{"compound": "CdPbBi2", "space_group": "I-42d", "method": "DFT-LDA", "incompressibility [GPa]": 39}
{"compound": "hexagonal hafnium aluminum boride (Hf2AlB6)", "space_group": "P6/mmm, hexagonal", "method": "HSE", "remark": "without LO-TO splitting", "highest phonon wavenumber at q = 0 (without LO–TO splitting) [cm-1]": 905}
{"compound": "monoclinic Cs2H2SSe", "space_group": "Pm, monoclinic", "method": "revPBE0", "calculated band gap [eV]": 4.8}
{"compound": "Cu2Ga2TeSe3", "space_group": "C2", "method": "r²SCAN", "Voigt–Reuss–Hill shear modulus [GPa]": 30.95, "polycrystalline Young's modulus (Hill) [GPa]": 79.87, "Γ-point frequency of the computational cell's topmost phonon branch [cm-1]": 238.4, "ΔH_mix relative to CuGaSe2 (I-42d) and CuGaTe2 (I-42d) [meV/atom]": 13.94, "Poisson's ratio (Voigt–Reuss–Hill average)": 0.290, "aggregate compressional wave velocity V_P [km/s]": 4.302}
{"compound": "tetragonal Cs2POF5", "space_group": "I4mm, tetragonal", "method": "r²SCAN", "remark": "doubtful: two programs disagree under PBEsol", "mean atomic volume [A^3/atom]": 20}
{"compound": "tetragonal CsSrH2F", "space_group": "P4/mmm, tetragonal", "system": "P = 0.5 GPa", "method": "GGA-PBEsol", "lowest optical-branch frequency at the BZ center (negative for an imaginary mode) [cm-1]": 37.84, "⟨ε_∞⟩": 3.067, "n_∞ (orientational average)": 1.751, "n_e − n_o": -0.013}
{"compound": "Li4BaSr3P4", "space_group": "C2/m", "method": "DFT-LDA", "mean atomic volume [A^3/atom]": 22}
{"compound": "cubic strontium silicofluoride", "space_group": "Fm-3m, cubic", "method": "DFT-LDA", "low-frequency dielectric constant": 4}
{"compound": "tetragonal V2SiO5", "space_group": "I41/amd, tetragonal", "system": "uniaxial strain ∥ [001]: -4.5%, transverse dimensions constant", "method": "GGA-PBEsol", "net magnetization [μB per atom]": 0.4}
{"compound": "CaZr2Ir2", "space_group": "I4/mmm", "method": "GGA-PBEsol", "electronic density of states near the Fermi level (within about 0.2 eV) [states/eV per atom]": 0.709, "Voigt–Reuss–Hill shear modulus [GPa]": 34.37, "polycrystalline Young's modulus (Hill) [GPa]": 94.61, "elastic stiffness constant C11 [GPa]": 160.2, "elastic stiffness constant C12 [GPa]": 110.4, "elastic stiffness constant C13 [GPa]": 103.0}
{"compound": "rhombohedral Zn7S4Te3", "space_group": "R3m, rhombohedral", "method": "GGA-PBEsol", "lowest optical-branch frequency at the BZ center (negative for an imaginary mode) [cm-1]": 26.88, "Tr(κ_L)/3 at room temperature [W m⁻¹ K⁻¹]": 7.022, "phonon thermal conductivity perpendicular to the c-axis at room temperature [W m⁻¹ K⁻¹]": 7.795, "c-axis lattice thermal conductivity at room temperature [W m⁻¹ K⁻¹]": 5.478, "Tr(κ_L)/3 at room temperature with zero isotopic mass variance [W m⁻¹ K⁻¹]": 7.229}
{"compound": "tetragonal strontium titanium niobium oxide (Sr2TiNbO6)", "space_group": "I4/m, tetragonal", "system": "+2% strain applied along the [110] axis", "method": "vdW-DF2", "calculated band gap [eV]": 0.0}
{"compound": "BaSn2", "space_group": "Fd-3m", "method": "r²SCAN", "remark": "doubtful", "electronic density of states near the Fermi level (within about 0.2 eV) [states/eV per atom]": 0.582}
{"compound": "trigonal MgYIr2Ga2 intermetallic", "space_group": "P-3m1, trigonal", "system": "+2% (0001) biaxial strain", "method": "MACE-MPA-0 (machine-learned potential)", "mean atomic volume [A^3/atom]": 18}
{"compound": "orthorhombic Rh2Ni3 intermetallic", "space_group": "Immm, orthorhombic", "method": "GGA-PBEsol", "incompressibility [GPa]": 220}
{"compound": "monoclinic Ca4PCl5", "space_group": "C2/m, monoclinic", "system": "-2% strain applied along the [100] axis", "method": "r²SCAN", "mean atomic volume [A^3/atom]": 27}